DFT results

La2CrTaN5 (P2_1, #4) was studied in DFT-r2SCAN, where its hole effective mass at 6° from the a axis equals 2.5 m0, its effective hole mass along a direction tilted 6° from the normal to the a–b plane equals 5.5 m0 and its effective hole mass parallel to b equals 11 m0. Within DFT-r2SCAN, RaAg2SiS4 (I222, #23) is found to have a hole effective mass along the a axis of 0.46 m0, an effective hole mass parallel to b of 0.47 m0 and a c-axis hole effective mass of 0.61 m0. Ca4BiNTe (Cmcm, #63) was studied in r2SCAN+rVV10, where its c-axis hole effective mass equals 0.35 m0, its effective hole mass parallel to b equals 0.39 m0 and its hole effective mass along the a axis equals 0.55 m0. Within r2SCAN+rVV10, BiScS2 (P1) is found to have a hole effective mass along the a axis of 0.090 m0, a hole effective mass mh* at 9° to the [01−1] axis of 1.9 m0 and a hole effective mass mh* at 7° to the [011] axis of 3.1 m0. RbOsO4 (I4_1/a, #88) was studied in DFT-r2SCAN, where its hole eff. mass (ab plane) equals 12 m0. Within DFT-r2SCAN, Sr2Cu2HfS5 (C2/m, #12) is found to have an effective hole mass parallel to b of 0.42 m0, a m* of holes at 8° from the c-axis of 1.3 m0 and an effective mass of holes at 8° to the bc-plane normal of 2.0 m0. Li2InSbBr6 (R-3) was studied in r2SCAN+rVV10, where its hole eff. mass (ab plane) equals 0.46 m0 and its c-axis hole effective mass equals 0.43 m0. Within DFT-r2SCAN, Rb2CrMoN4 (R3) is found to have a hole eff. mass (ab plane) of 1.9 m0 and a c-axis hole effective mass of 0.56 m0. Within DFT-r2SCAN, GaSnSbO6 (P-31c) is found to have a hole eff. mass (ab plane) of 22 m0 and a c-axis hole effective mass of 2.3 m0. K2HgTeSe (P2_1/m, #11) was studied in r2SCAN+rVV10, where its effective hole mass parallel to b equals 0.25 m0, its hole effective mass mh* at 2° to the [101] axis equals 2.0 m0 and its hole effective mass mh* at 16° to the [10−1] axis equals 6.1 m0. Within DFT-r2SCAN, Zn2Ta2O7 (C2/c, #15) is found to have an effective hole mass parallel to b of 2.6 m0, a hole effective mass at 22° from the a axis of 3.1 m0 and a hole effective mass mh* at 7° to the [101] axis of 5.0 m0. La4CrOS6 (Cm, #8) was studied in DFT-r2SCAN, where its m* of holes at 18° from the c-axis equals 1.6 m0, its effective hole mass parallel to b equals 2.0 m0 and its effective mass of holes at 18° to the bc-plane normal equals 9.1 m0. AgCrZrS4 (P2/m) was studied in DFT-r2SCAN, where its hole effective mass mh* at 25° to the [10−1] axis equals 0.33 m0, its effective hole mass parallel to b equals 1.2 m0 and its hole effective mass mh* at 14° to the [101] axis equals 1.5 m0. CaPb2SnBr8 (P2/m, #10) was studied in r2SCAN+rVV10, where its effective hole mass parallel to b equals 0.63 m0, its hole effective mass mh* at 15° to the [101] axis equals 0.80 m0 and its hole effective mass mh* at 18° to the [10−1] axis equals 2.7 m0. Mg4TeSe3 (R3m) was studied in r2SCAN+rVV10, where its hole eff. mass (ab plane) equals 0.70 m0. Within DFT-r2SCAN, Ag2O (Cmcm) is found to have an effective hole mass parallel to b of 0.62 m0, a hole effective mass along the a axis of 1.1 m0 and a c-axis hole effective mass of 2.5 m0. K3Na3SnBr8 (R-3m, #166) was studied in r2SCAN+rVV10, where its hole eff. mass (ab plane) equals 2.0 m0 and its c-axis hole effective mass equals 6.5 m0. Within DFT-r2SCAN, KYO2 (P6_3/mmc, #194) is found to have a hole eff. mass (ab plane) of 2.6 m0 and a c-axis hole effective mass of 11 m0. Within DFT-r2SCAN, BaAl2Si2O8 (P-3m1, #164) is found to have a hole eff. mass (ab plane) of 1.4 m0 and a c-axis hole effective mass of 22 m0. Li4CrNbO6 (C2) was studied in r2SCAN+U, where its hole effective mass at 2° from the a axis equals 28 m0 and its effective hole mass parallel to b equals 35 m0. C15H12N4S (P-1, #2) was studied in r2SCAN+rVV10, where its m* of holes at 5° from the c-axis equals 7.7 m0 and its hole effective mass at 5° from the a axis equals 15 m0. Sb2SeS2 (Pnma, #62) was studied in r2SCAN+rVV10, where its effective hole mass parallel to b equals 0.083 m0, its hole effective mass along the a axis equals 0.39 m0 and its c-axis hole effective mass equals 0.53 m0. Li3Nb7O19 (P6_3/m, #176) was studied in DFT-r2SCAN, where its hole eff. mass (ab plane) equals 2.0 m0 and its c-axis hole effective mass equals 24 m0. Sr2OIF (Cmme, #67) was studied in r2SCAN+rVV10, where its hole effective mass along the a axis equals 1.1 m0 and its effective hole mass parallel to b equals 7.8 m0. Within DFT-r2SCAN, ordered Ba0.25Sr0.75Cu2B2O6 (P222, #16) is found to have an effective hole mass parallel to b of 3.0 m0, a c-axis hole effective mass of 4.3 m0 and a hole effective mass along the a axis of 47 m0. RbPbVBr6 (C2, #5) was studied in r2SCAN+U+rVV10, where its effective hole mass parallel to b equals 1.7 m0, its hole effective mass mh* at 16° to the [101] axis equals 3.5 m0 and its hole effective mass mh* at 13° to the [10−1] axis equals 5.0 m0. C14H22Cd2N6O12 (P-1) was studied in r2SCAN+rVV10, where its hole effective mass mh* at 8° to the [110] axis equals 12 m0 and its hole effective mass mh* at 7° to the [1−10] axis equals 18 m0. Within r2SCAN+rVV10, Ce(IO3)4 (P4_2/n, #86) is found to have a hole eff. mass (ab plane) of 9.6 m0 and a c-axis hole effective mass of 1.7 m0. Rb3Y2BiSe6 (C2/m, #12) was studied in r2SCAN+rVV10, where its hole effective mass at 2° from the a axis equals 0.99 m0, its effective hole mass parallel to b equals 1.0 m0 and its effective hole mass along a direction tilted 2° from the normal to the a–b plane equals 12 m0. Within r2SCAN+U, beta-MnB4O7 is found to have a hole effective mass along the a axis of 24 m0 and a c-axis hole effective mass of 33 m0. CuTaO3F (P-1, #2) was studied in DFT-r2SCAN, where its m* of holes at 9° from the c-axis equals 11 m0 and its effective mass of holes at 6° to the bc-plane normal equals 16 m0. Within r2SCAN+rVV10, NaPmMgBr6 (P-31c, #163) is found to have a hole eff. mass (ab plane) of 9.9 m0 and a c-axis hole effective mass of 0.80 m0.